Simulation summary

compound; space group; system; functional; remark; hole conductivity effective mass (directional harmonic mean) [m_0]
Ga2F3; C2/m; at 16 GPa; DFT-PBEsol; -; 1.012
B5N3PAs; Imm2; -; DFT-PBEsol; doubtful; 0.269
Ba2Lu2O5; Ima2; biaxial ε∥ = +1.5%, (100) plane; DFT-r2SCAN; doubtful; 0.911
beta-KrF2; P42/mnm; at a pressure of 2 GPa; MGGAC; -; 2.018